Task: estimate the HSE06@PBE result for ordered Ga0.5Al0.5As (space group Cm) (+0.8% uniaxial strain along [100]).
Answer: calculated bandgap energy 1.8 eV

Q: What does PBEsol give for MgCu4S5 (space group I-4)?
A: The formation energy is -0.4 eV/atom.

Q: What does PBE give for CdAuAlSe4 (space group R3m)?
A: The calculated bandgap energy is 0.0 eV.

Q: What does PBEsol give for FePtNi6 (space group Pmm2)?
A: The V/N is 11 Å^3/atom.